1. hexagonal ScPdSi(11-20) slab (P-6m2), 6.3 Å thick layer: GGA-PBEsol (remark: doubtful: the cells may differ in a second way, such as a distortion that only some of them made, so their differences needn't come from the stated change) DOS near E_F (about ±0.2 eV) 0.559 states/eV per atom
2. Hf2VS4Se2 (C2/m), sheet, 1 layer: rVV10 DOS near E_F (about ±0.2 eV) 0.469 states/eV per atom, spin polarisation in the vicinity of the Fermi level 89.20 %, maximum site-projected spin moment 1.102 Bohr magnetons
3. FeB-type ZrGe(001) slab, 10.7 Å thick layer: r2SCAN+SOC DOS near E_F (about ±0.2 eV) 0.449 states/eV per atom
4. tetragonal HfTa4Si3(101) slab (I4/mcm), 6.8 Å thick layer: r2SCAN+SOC DOS near E_F (about ±0.2 eV) 0.587 states/eV per atom
5. orthorhombic ordered Hf0.75Ti0.25Bi (Pmmn), sheet, 2-layer stack: r2SCAN+D3(BJ) (remark: doubtful) DOS near E_F (about ±0.2 eV) 0.549 states/eV per atom
6. orthorhombic MnFe2Ga(010) slab (Immm), 6.0 Å thick layer: GGA-PBEsol DOS near E_F (about ±0.2 eV) 0.970 states/eV per atom, spin polarisation in the vicinity of the Fermi level -15.30 %, maximum site-projected spin moment 3.354 Bohr magnetons
7. trigonal Rh3Zn2Sb(11-20) slab (P-3m1), 6.5 Å thick layer: HSE DOS near E_F (about ±0.2 eV) 0.353 states/eV per atom
8. Au2InSn (Pmmn), (100) surface, 6.4 Å film: GGA-PBEsol (remark: doubtful) DOS near E_F (about ±0.2 eV) 0.509 states/eV per atom
9. orthorhombic Ru4Ni(110) slab (Immm), 8.6 Å thick layer: r2SCAN+rVV10 DOS near E_F (about ±0.2 eV) 1.331 states/eV per atom
10. tetragonal SrPdZnGa2(100) slab (I-4m2), 6.6 Å thick layer: GGA-PBEsol DOS near E_F (about ±0.2 eV) 0.428 states/eV per atom
11. tetragonal WMo2Cr (P4mm): GGA-PBEsol DOS near E_F (about ±0.2 eV) 0.606 states/eV per atom, average Fermi velocity 4.090 10⁵ m/s, modulus of rigidity (Hill average) 125.5 GPa, Hill Young's modulus E_H 328.5 GPa, stiffness matrix element C11 503.4 GPa, stiffness matrix element C12 169.6 GPa
12. tetragonal CaY2Pd(110) slab (P4/mmm), 5.0 Å thick layer: r²SCAN DOS near E_F (about ±0.2 eV) 0.986 states/eV per atom
13. LaSnSe (I4/mmm), (100) surface, 4.2 Å film: GGA-PBEsol DOS near E_F (about ±0.2 eV) 0.767 states/eV per atom
14. TiAg2Al, (110) film, ca. 8 Å thick, outermost titanium exchanged for tungsten: vdW-DF-C09 (remark: doubtful) DOS near E_F (about ±0.2 eV) 0.834 states/eV per atom
15. LaPtGa2Al (Imm2), (100) surface, 8.5 Å film: BEEF-vdW (remark: doubtful) DOS near E_F (about ±0.2 eV) 0.643 states/eV per atom
16. cubic MnAu2Ga (Fm-3m): WC DOS near E_F (about ±0.2 eV) 0.396 states/eV per atom, average Fermi velocity 7.984 10⁵ m/s, spin polarisation in the vicinity of the Fermi level -22.07 %, maximum site-projected spin moment 3.977 Bohr magnetons